tetragonal MnInAlS$_4$ (I$\bar{4}$); HSE06 hybrid DFT; calculated E$_{gap}$ 3.3 eV